First-principles data

Within HSE, Al$_7$Ag$_5$ [Cmmm] is found to have a formation energy of -0.01 eV/atom. BiZnBaSb [I4/mmm] was studied in r²SCAN, where its formation energy equals -0.71 eV/atom. Ni$_3$Mn [I4/mmm] was studied in PET-OMat-S (machine-learned potential) (remark: not the ground state), where its formation energy equals -0.09 eV/atom. Al2SbP [I-42d] was studied in r²SCAN+rVV10 (remark: doubtful: it includes the strain energy of another functional's geometry), where its formation energy equals -0.32 eV/atom. Au$_3$AgSb$_4$Te$_4$ [Cm] was studied in GGA-PBEsol, where its formation energy equals -0.01 eV/atom. Within PET-OMat-S (machine-learned potential), a sheet of HfZrVS6 [Cm] (1 layer) (remark: doubtful: it includes the strain energy of another functional's geometry) is found to have a formation energy of -1.27 eV/atom. Within RPA@r²SCAN, A15 PdV$_3$ (remark: doubtful: it includes the strain energy of another functional's geometry) is found to have a formation energy of -0.17 eV/atom. LiBa2Sr2B3N6 [Fmmm] was studied in PET-OMAD-S (machine-learned potential), where its formation energy equals -1.11 eV/atom. RhFeSe$_2$ [P$\bar{4}$m2] was studied in HSE06+D3(BJ) (remark: doubtful: it includes the strain energy of another functional's geometry), where its formation energy equals 0.14 eV/atom. Ta8VCrC8 [P4/m] was studied in r²SCAN, where its formation energy equals -0.66 eV/atom. A sheet of HgIrCl6 [C2] (1 layer) was studied in vdW-DF-cx, where its formation energy equals -0.68 eV/atom. Cu$_2$Pd$_5$Ti [I4/mmm] was studied in r²SCAN, where its formation energy equals -0.41 eV/atom.